Ni<sub>3</sub>Si (trinickel silicide) (Pm-3m), nickel on the silicon site / RPBE + dilute-defect thermodynamics (remark: not checked against measurements; uses lower magnetic states in which it wasn't relaxed) / apparent activation energy of defect formation at 300 °C in the perfectly stoichiometric compound 1.03 eV / effective formation energy at 300 °C with 0.2 at.% excess Ni 0.00 eV / effective formation energy at 300 °C with 0.2 at.% excess Si 2.06 eV
Al at the fcc Cu Σ5 (310)[001] symmetric tilt GB, Cu substitutional site, 2.7 Å off the boundary plane, 1 solute/0.81 nm² / DFT (r2SCAN) (remark: this method missed its lab check) / segregation energy from substitutional solution in bulk copper (negative when the solute is bound) -0.02 eV
oxidative attack of H<sub>2</sub>O<sub>2</sub> on the Ge–Si bond of the Ge(GeH<sub>3</sub>)(SiH<sub>3</sub>)(OH)–SiH<sub>3</sub> cluster model of SiGe in water, microsolvated by 3 additional H2O, c(etchant) = 1 mol/L, oxidation in multiple steps / PBE0-D3(BJ)/SMD//B3LYP-D4 (remark: this method missed its lab check; no saddle was found, so a constrained structure stands in for it) / ΔG of TS2 vs. separated reactants (Ge–Si cleavage, 25 °C) 61.7 kJ mol⁻¹
amorphous In-Ga-Zn oxide (In:Ga:Zn = 3:1:2), O atom (neighbours Zn at 1.92 Å (which has 4 O), Zn at 2.07 Å (5 O), In at 2.15 Å (5 O), In at 2.24 Å (6 O); 2.36 Å from the defect) with the most spin in its sphere at interstitial H (charge 0; as H on metal; nearest metals Zn at 1.7 Å, In at 1.9 Å, In at 2.8 Å, Zn at 2.9 Å and Zn at 3.0 Å) / LAK on r2SCAN geometries (remark: a learned potential made the glass; the structure isn't a minimum in HSE06; this form is never the stable one in HSE06) / s-like net spin within the atom's PAW radius 0.004 electrons / p-projected spin density integrated over the atomic PAW sphere 0.166 electrons
fluorinated monoclinic ZrO2(-111), with 18.0 F per nm², band of the Zr-F stretch of F bonded to Zr (6 modes per cell), 1.3 nm² cell / DFT (PBEsol) / average length of the bonds undergoing the stretching vibration 1.888 Å
the aqueous oxidation of the Si-Sn bond of SiH3-SnH3 (a cluster model of SiGeSn) by HO2⁻, 3 further explicit waters, etchant at 1 mol/L, multistep oxidation / DLPNO-CCSD(T)/CBS//B3LYP-D4 plus ωB97M-V/SMD solvation (remark: this method missed its lab check) / reactant-complex free energy at 25 °C, referenced to the free reactants 16.6 kJ mol⁻¹ / free energy of the Si–O bond-forming transition state TS1 relative to the isolated reactants at 25 °C 35.0 kJ mol⁻¹ / ΔG<sub>IM</sub> relative to the sum of the isolated reactants (adduct intermediate, T = 25 °C) 20.4 kJ mol⁻¹ / ΔG(isolated reactants → TS2) at 25 °C (Sn-O formation, Si-Sn and O-O cleavage and H transfer in TS2) 34.8 kJ mol⁻¹ / relative free energy of the product complex (PC) at 25 °C, with the sum of the isolated reactants set to zero -421.6 kJ mol⁻¹
single Al atom on unsupported pristine trigonal-prismatic (1H) monolayer MoS<sub>2</sub> at 2% equibiaxial tensile strain / r2SCAN+rVV10 (remark: not checked against measurements) / out-of-plane migration barrier through the layer from the landing site 2.74 eV
elementary step Ta(NH<sub>2</sub>)Br<sub>5</sub>* → Ta(HBr)(NH)Br<sub>4</sub>* on the N termination of ε-TaN(10-11) / rev-vdW-DF2 (remark: this method puts whole depositions too far uphill) / energy change of the surface reaction, each species adsorbed on its own 1.36 eV